Computed values

We ran TASK on NaCa2Ge3O8(OH) in P-1 and found that its calculated energy difference ΔEg between the smallest direct and fundamental band gaps in TASK is 0.00 eV.
We ran r2SCAN+rVV10 on Mg2GaPN4 in Pc and found that its density ρ is 3.89 g/cm^3, its formation energy ΔEcp relative to the most competing phases is -3 meV per atom and its cohesive energy Ec is 4.74 eV per atom.
We ran r2SCAN+rVV10 on Ba₃Ho₄O₉ in R32 and found that its density ρ is 7.61 g/cm^3 and its formation energy ΔEcp relative to the most competing phases is 24 meV per atom.
When a neutral Al vacancy in AlTaO4 in C2/m is calculated with r2SCAN+rVV10, the change in total cell magnetization due to one vacancy is 1 μ_B.
When GdMg2Cu in Cmcm is calculated with r2SCAN, the calculated Eg is 0.00 eV.
We ran DD-RSH-CAM with spin-orbit coupling on SiAs4Se8 in P-1 and found that its calculated Eg is 1.99 eV.
When a (101̄4) slab of pyrophanite (manganese titanate) in R3̄ is calculated with r2SCAN, the E_surf is 0.95 J m-2.
We ran r2SCAN on Hf₃O₃₂Sr₂₄Zr in Pm3̄m and found that its shear modulus is 59 GPa and its Young modulus is 146 GPa.
When GeNbY in P4/nmm is calculated with r2SCAN+rVV10, the bulk elastic modulus is 110 GPa.
When the Ga₂Mn (110) surface in P4/mmm is calculated with r2SCAN, the electron work function is 3.87 eV.
When As₃Ga₂In in Cc is calculated with r2SCAN+rVV10, the calculated Eg is 0.61 eV.
We ran r2SCAN on the CEr₂I₂ (0001) surface in P3̄m1 (remark: 4f levels left out) and found that its ionization potential (IP) is 5.28 eV.
When Te₄ThTl₄ in C2/m is calculated with HSE06, the calculated smallest direct band-gap energy Eg,dir is 1.78 eV and the calculated band gap including spin-orbit coupling is 1.42 eV.
We ran r2SCAN on Ga₂GdPt in Cmcm and found that its bulk elastic modulus is 113 GPa.
We ran r2SCAN, against HSE06's band edges on Sb_Te in O₉Te₂V₂ in Fdd2 and found that its donor ionization energy is 2.02 eV, its acceptor transition level relative to the valence band maximum is 1.57 eV and its energy separation between the deepest defect level and the nearest band edge is 1.57 eV.
We ran the study of adsorption in BEEF-vdW (on RPBE's structures) on the Au₄MgPd₄ (301) surface in I4/mmm (slab: large) and found that its BEEF-vdW ensemble spread of the O* binding energy is 0.26 eV, its BEEF-vdW uncertainty in the adsorption energy of OOH is 0.33 eV and its BEEF-vdW ensemble spread of the difference between the O* and OOH* binding energies is 0.17 eV.
When CoTeY₄ in P2₁/m is calculated with r2SCAN+rVV10, the γ (most stable face and termination) is 0.85 J m-2.
We ran r2SCAN on the Ag₁₂GaMg₇ (112̄0) surface in R3m and found that its E_surf is 0.93 J m-2.
We ran r2SCAN+U on the manganese metasilicate clinopyroxene (011) surface and found that its E_surf is 1.11 J m-2.
We ran r2SCAN on Ag₄Sr₃Zn₄ in Immm and found that its bulk elastic modulus is 47 GPa.
We ran r2SCAN on SrCaN in R3m and found that its volume per atom is 26.7 Å3/atom.
We ran r2SCAN on FeB-type hafnium monosilicide in Pnma and found that its Wulff-shape surface energy Σγ_hkl A_hkl/ΣA_hkl is 1.811 J m-2, its percentage of total facet area from the dominant form in the equilibrium morphology is 38 %, its equilibrium morphology flatness is 1.04, its elongation of the crystal's equilibrium form is 1.18, its particle sphericity from the Wulff construction is 0.92 and its ΔEf (5 nm particle) is -0.608 eV per atom.
We ran r2SCAN on CuGe₄O₁₂Tb₂ in P1̄ (remark: 4f moments left out; the magnetic order is undecided) and found that its maximum local magnetic moment is 0.71 μ_B, its μ0M is 0.00 T and its lowest energy among non-FM spin configurations, referenced to FM is 0.0 meV per magnetic atom.
When La₂NiSb₂ in P6₃/mmc is calculated with r2SCAN+rVV10, the shear modulus is 35 GPa and the Young modulus is 91 GPa.
We ran r2SCAN on the (010) surface of YMg11Ni in C2/m (no spin) and found that its electron work function is 3.40 eV.
We ran r2SCAN+rVV10 on the (131) surface of C49 TiSi2 in Cmcm and found that its electron work function is 4.54 eV. Experiment gives TiSi2 (Fddd) a work function of 3.95 eV.
We ran r2SCAN+rVV10 on CrMo₈ in I4/mmm and found that its shear modulus is 128 GPa and its Young modulus is 330 GPa.
We ran r2SCAN on Bi₂WO₆ (bismuth tungstate) in C2/m and found that its magnetic moment per atom is 0.00 μB/atom.
When In₂O₆W in P2₁2₁2₁ is calculated with HSE06, the calculated smallest direct band-gap energy Eg,dir is 4.21 eV and the calculated band gap including spin-orbit coupling is 4.18 eV.
We ran r2SCAN on SmTiNi in P4/nmm (remark: 4f moments left out) and found that its magnetic moment per atom is 0.00 μB/atom.
When Pb24HfTi7O40 in P1 is calculated with r2SCANh, the calculated band gap including spin-orbit coupling is 3.44 eV, the density ρ is 7.77 g/cm^3 and the formation energy ΔEcp relative to the most competing phases is 48 meV per atom.
When Ag₄Sn₄Sr₃ in Immm is calculated with r2SCAN+rVV10, the formation energy per atom is -0.47 eV per atom.